With r2SCAN+D3(BJ)-ATM, we obtain for neutral H_i in Y4N2STe2 (C2/m, monoclinic) (27-atom cell, chemical potentials of the pure elements) (remark: doubtful: it includes the strain energy of another functional's geometry) a defect formation energy of 0.30 eV.
With r²SCAN, we obtain for neutral Hf_Mn in MnHfF6 (Fm-3m, cubic) (32-atom cell, chemical potentials of the pure elements) (remark: doubtful: the run may have ended in a false, metastable or unconverged electronic or spin state) a defect formation energy of 1.96 eV.
Calculations on a neutral vanadium-on-Ir antisite in Zr2V3Ir (P63/mmc, hexagonal) (36-atom cell, chemical potentials of the pure elements) with vdW-DF-cx (remark: doubtful: it includes the strain energy of another functional's geometry) yield a defect formation energy of 2.48 eV.
With GGA-PBEsol, we obtain for neutral O_i in Ga6AlAsSb6 (R3m, rhombohedral) (42-atom cell, chemical potentials of the pure elements) a defect formation energy of -2.71 eV.
With AM05, we obtain for neutral Vac_K in KBa2BiO (P4/mmm, tetragonal) (40-atom cell, chemical potentials of the pure elements) (remark: doubtful: it includes the strain energy of another functional's geometry) a defect formation energy of 1.30 eV.
With r²SCAN, we obtain for neutral Vac_Pd (next to 8 Au and 4 Pd) in Pd3Au4Cu (C2/m, monoclinic) (32-atom cell, chemical potentials of the pure elements) a defect formation energy of 0.94 eV.
Calculations on neutral S_Ti in titanium disulfide (TiS2) (I4/m, tetragonal) (supercell size: 36 atoms, chemical potential limit: Ti-rich) with PET-OMat-S (machine-learned potential) yield a defect formation energy of 7.18 eV.
With MACE-MPA-0 (machine-learned potential), we obtain for neutral N_Zn (4-fold site) in Zn2GeSiN4 (Pm, monoclinic) (32-atom cell, chemical potentials of the pure elements) a defect formation energy of 4.42 eV.
With MS-PBEl, we obtain for neutral Vac_Mo in HfTiMoPd (P4mm, tetragonal) (32-atom cell, chemical potentials of the pure elements) (remark: doubtful: it includes the strain energy of another functional's geometry) a defect formation energy of 2.26 eV.
Calculations on neutral Li_i in CsLaPbF6 (P3, trigonal) (27-atom cell, chemical potentials of the pure elements) with r²SCAN yield a defect formation energy of 0.01 eV.
With GGA-PBEsol, we obtain for neutral Vac_In (site 3 of 8) in Au5In8Sb2 (Cm, monoclinic) (45-atom cell, chemical potentials of the pure elements) a defect formation energy of 0.57 eV.
Calculations on a neutral Zn-on-Te antisite in BeZn2Se2Te (P3m1) (24-atom cell, from the pure elements) with r2SCAN+rVV10 (remark: doubtful: it includes the strain energy of another functional's geometry) yield a defect formation energy of 4.57 eV.
Calculations on a neutral Y-on-Te antisite (site 1 of 2) in Y4IrTe3 (Cmmm) (32-atom cell, from the pure elements) with SG4 (remark: doubtful: it includes the strain energy of another functional's geometry) yield a defect formation energy of 4.53 eV.
Calculations on a neutral C interstitial in MgLa2Au3Ga4 (P-4m2) (30-atom cell, from the pure elements) with r2SCAN+SOC (remark: doubtful: it includes the strain energy of another functional's geometry) yield a defect formation energy of 1.79 eV.
Calculations on neutral Hf_Ti in ordered Hf0.5Ti0.5Cr2 (F-43m, cubic) (24-atom cell, chemical potentials of the pure elements) with r²SCAN yield a defect formation energy of 0.09 eV.
With TPSS, we obtain for neutral Ge_i in ordered Ge0.875Si0.125 (Pm, monoclinic) (supercell size: 64 atoms, chemical potential limit: Ge-rich) (remark: doubtful: it includes the strain energy of another functional's geometry) a defect formation energy of 3.00 eV.
Calculations on neutral Pt_Y in YRhPtSi2 (P4/nmm, tetragonal) (40-atom cell, chemical potentials of the pure elements) with WC (remark: doubtful: it includes the strain energy of another functional's geometry) yield a defect formation energy of 3.89 eV.
Calculations on neutral Vac_P (site 2 of 5) in InGaAl3P5 (Cm, monoclinic) (30-atom cell, chemical potentials of the pure elements) with MACE-MPA-0 (machine-learned potential) yield a defect formation energy of 3.62 eV.
Calculations on a neutral Ru-on-La antisite (3-fold site) in CaLa2Ru (C2/m) (24-atom cell, from the pure elements) with PET-OMat-S (machine-learned potential) yield a defect formation energy of 2.11 eV.
Calculations on neutral Va_Zr (site 1 of 2) in Zr3V2C5 (R-3m, rhombohedral) (40-atom cell, chemical potentials of the pure elements) with r2SCAN+SOC (remark: doubtful: it includes the strain energy of another functional's geometry) yield a defect formation energy of 8.11 eV.
With r2SCAN+rVV10, we obtain for neutral Ge_Se (next to 2 Ge and 1 Sn) in ordered Sn0.5Ge0.5Se (P21/c, monoclinic) (32-atom cell, chemical potentials of the pure elements) a defect formation energy of 2.35 eV.
Calculations on a neutral Sb vacancy in Sc10Sn3Sb3 (P-62m) (32-atom cell, from the pure elements) with HSE06 (remark: doubtful: it includes the strain energy of another functional's geometry) yield a defect formation energy of 4.22 eV.
With r²SCAN, we obtain for neutral Vac_O (next to 4 Cr) in CaTi2O4-type magnesium chromite (42-atom cell, chemical potentials of the pure elements) (remark: not the ground state) a defect formation energy of 5.55 eV.
With PET-OMAD-S (machine-learned potential), we obtain for neutral Ta_Nb (next to 4 Nb and 4 Ta) in TaNb2 (Cmmm, orthorhombic) (supercell size: 24 atoms, chemical potential limit: Ta-rich) a defect formation energy of -0.02 eV.